{"formula": "rhombohedral Y2MgSiO6", "sg": "R-3, #148", "xc": "GGA-PBEsol", "shear modulus (VRH average) [GPa]": 73.84, "aggregate Young's modulus Y (VRH) [GPa]": 194.0, "C11 [GPa]": 320.7, "C12 [GPa]": 128.2, "C13 [GPa]": 81.99}
{"formula": "Y3SnN", "sg": "Pm-3m", "xc": "SevenNet-l3i5 (machine-learned potential)", "shear modulus (VRH average) [GPa]": 41.36, "aggregate Young's modulus Y (VRH) [GPa]": 106.7, "C11 [GPa]": 141.5, "C12 [GPa]": 56.02, "C44 [GPa]": 40.47, "Poisson's ratio (Voigt–Reuss–Hill average)": 0.290}
{"formula": "MnGaAl2", "sg": "I4/mmm", "xc": "MACE-MPA-0 (machine-learned potential)", "shear modulus (VRH average) [GPa]": 64.56, "aggregate Young's modulus Y (VRH) [GPa]": 157.1, "C11 [GPa]": 165.4, "C12 [GPa]": 72.77, "C13 [GPa]": 36.79, "C33 [GPa]": 209.0}
{"formula": "cubic FeBe4Ge", "sg": "F-43m, #216", "xc": "GGA-PBEsol", "shear modulus (VRH average) [GPa]": 93.04, "aggregate Young's modulus Y (VRH) [GPa]": 232.7, "C11 [GPa]": 349.2, "C12 [GPa]": 58.46, "C44 [GPa]": 68.47, "Poisson's ratio (Voigt–Reuss–Hill average)": 0.250}